DFT results

Within r2SCAN+rVV10, an O atom (in C10H24N3O3W; bonded to O and C) of the adsorbed product of the step O-W(NtBu)2(NMe2)* + O3 → O-W(NtBu)2(NMeCH2-OOOH)* (earlier: W(NtBu)2(NMe2)2 binds at O-H and loses NMe2 as HNMe2) on (101) surface of α-cristobalite SiO2 with a single-silanol density of 4.9 nm⁻² (adsorbate coverage of 0.61 per nm²) (remark: the product may have lower forms) is found to have a length of the O–O bond of 1.43 Å, a bonded O–C distance of 1.44 Å and a z coordinate relative to the highest non-hydrogen atom of the slab without adsorbate of 2.8 Å.